* clean, dimerized Si0.5Ge0.5(100) with p(2x2) dimer buckling, Si atom (bonded to H and 3 C) of intact adsorbed SiHMe3, surface concentration Γ = 0.82 nm⁻²: r²SCAN+rVV10 (remark: one random arrangement of the alloy) bond length Si-H 1.58 Å, bond length Si-C 1.85 Å, height above the adsorbate-free surface's top heavy atom 2.2 Å
* pristine Cu(110), Si atom (in ClH2Si; bonded to 2 H and Cl, and to 5 Cu of the surface) of the adsorbed product of the step SiH2Cl2 → SiH2Cl* + Cl*, surface concentration Γ = 0.93 nm⁻²: r²SCAN+rVV10 (remark: the product may have lower forms) bond length Si-H 1.62 Å, bond length Si-Cl 2.08 Å, shortest bond length Si-Cu (to the surface) 2.34 Å, longest bond length Si-Cu (to the surface) 2.66 Å, height above the adsorbate-free surface's top heavy atom 1.2 Å
* clean Si-Co-Si trilayer-terminated CoSi2(111), surface Si atom (bonded to H, 3 Co and 3 Si, and to Si of the adsorbate; 0.1 Å below the adsorbate-free surface's top heavy atom) beside intact adsorbed SiH3, surface concentration Γ = 0.91 nm⁻²: r²SCAN+rVV10 bond length Si-H 1.66 Å, shortest bond length Si-Co 2.24 Å, longest bond length Si-Co 2.28 Å, shortest bond length Si-Si 2.55 Å, longest bond length Si-Si 2.59 Å, bond length Si-Si (to the adsorbate) 2.45 Å